With PBEsol ΔSCF on r2SCAN+rVV10 geometries, we obtain for a C atom (in C3H9OSi; bonded to 3 H and Si; one of 2 alike) of the adsorbed product of the step O-SiMe3* + H2O2 → O-SiMe2(OMe)* + H2O (earlier: SiMe3(NMe2) binds at O-H and loses NMe2 as HNMe2) on α-cristobalite SiO2(101) surface with 4.9 single silanol groups per nm² (surface coverage 0.61 nm⁻²) (remark: its lab check passed, but had no case like this; the product may have lower forms) a core-level C 1s binding energy (from the vacuum level of the adsorbate-free surface, calibrated to one measured line) of 289.90 eV.